DFT results

Task: estimate the PBE result for a ScTaB2(100) slab (Pmn2_1) (d_slab = 9.4 Å).
Answer: E_vac − E_F 3.59 eV

Task: estimate the PBE+D3(BJ) result for an atomically thin sheet of NbSSe (R3m) (thickness of 2 layers) (remark: doubtful).
Answer: E_vac − E_F 5.83 eV

Task: estimate the PBE result for an ordered W0.5Mo0.5B2(11-20) slab (R3m) (d_slab = 9.0 Å).
Answer: E_vac − E_F 5.00 eV

Task: estimate the r²SCAN result for a FeSi-type RhSn(001) slab (d_slab = 10.2 Å).
Answer: E_vac − E_F 4.42 eV

Q: What does LDA give for a ZrSiS(100) slab (P4/nmm) (d_slab = 10.5 Å)?
A: The E_vac − E_F is 4.65 eV.

Q: What does PBEsol give for N substituting for O in a sheet of Tl2O (25% N)?
A: The E_vac − E_F is 4.60 eV.

In the lab, Ag (phase not stated) shows a work function of 4.3 eV (average of many determinations).
Task: estimate the rSCAN result for a 2H-Ag(0001) slab (d_slab = 14.5 Å).
Answer: E_vac − E_F 4.50 eV

Task: estimate the PBE result for a FeSb2(010) slab (Pnnm) (d_slab = 6.5 Å).
Answer: E_vac − E_F 4.61 eV

Q: What does r²SCAN give for a HfWN2(11-20) slab (P-6m2) (d_slab = 4.4 Å)?
A: The E_vac − E_F is 4.09 eV.

Task: estimate the PBEsol result for an ordered Ba0.5Sr0.5Si2(100) slab (I-4m2) (d_slab = 4.5 Å) (remark: doubtful).
Answer: E_vac − E_F 2.57 eV

In the lab, ZrN (Fm-3m) shows a work function of 3.9 eV.
Task: estimate the PBEsol result for a rock-salt ZrN(001) slab (Fm-3m) (d_slab = 11.5 Å).
Answer: E_vac − E_F 2.45 eV

Q: What does PW91 give for neutral antisite In on the Zn sublattice (In_Zn) in a sheet of ZnIn2S4 (supercell of 28 atoms) (remark: doubtful)?
A: The E_vac − E_F is 5.75 eV.